{"formula": "amorphous Si3N4 with surface densities of 4.3 NH2 and 4.3 NH per nm²", "case": "(cyclopentadienyl)trimethoxohafnium adsorbed on a full inhibitor layer of acetylacetone (enol) (bound by Hacac + NH2* → C5H7O2* + NH3; 3.4 per nm²), less one molecule per cell,, 1.16 nm² cell, gas at 10 Pa", "xc": "transition-state theory on r2SCAN+rVV10", "remark": "not checked against measurements; one patch of a glass that a learned potential made; the slab has a lower form; with estimated vibrations", "log10(equilibrium coverage) of the molecularly adsorbed species at 250 °C, as a fraction of sites and with reactions neglected": -10.9}
{"formula": "Si(110) at 1 ML H coverage (one H on every top-layer Si)", "case": "reaction Si-H* + GeH4 → Si-GeH3* + H2, 1.25 nm² cell, gas at 10 Pa", "xc": "transition-state theory on ωB97M-V//r2SCAN+rVV10", "remark": "r2SCAN+rVV10 missed its lab check on sticking probabilities", "Arrhenius activation energy Ea with the adsorbed state as initial state, T = 250 °C [eV]": 2.76, "log k (base 10, k in s⁻¹) for the surface reaction from the adsorbed state at 250 °C": -14.8, "lg of the reactive collision probability at the surface at 250 °C": -27.6}